Task: estimate the DFT (PBEsol) result for O4TiV (P-421m).
Answer: average volume per atom 10.0 Å3/atom